DFT results

PET-MAD-S 1.6 (machine-learned potential) gives Ca2TeF2 (space group I4/mmm, #139) a compression modulus of 57 GPa.
DFT (PBEsol) predicts that TiSi (space group Fm-3m, #225) has a volume per atom of 16.0 Å^3/atom.
PET-OMAD-S (machine-learned potential) gives Y2CN2O2 (space group P-3m1) (+3% biaxial strain in the (0001) plane) a volume per atom of 14.2 Å^3/atom.
r2SCAN meta-GGA gives In4GeSb2S (space group I-42m, #121) a crystal density of 5.321 g/cc, an average nearest-neighbor distance ⟨dNN⟩ of 2.689 angstrom, a lattice parameter a of 6.308 angstrom, a lattice parameter c of 12.67 angstrom and an average nearest-neighbor distance at the 4-coordinate S site of 2.696 angstrom.